First-principles data

With MS0, we obtain for Cu2HgSiSeSTe2 (#8) (remark: doubtful: it includes the strain energy of another functional's geometry) a mixing energy relative to Cu2HgSiS2Te2 and Cu2HgSiSe2Te2 in the Fmm2 structure of -3.851 meV/atom.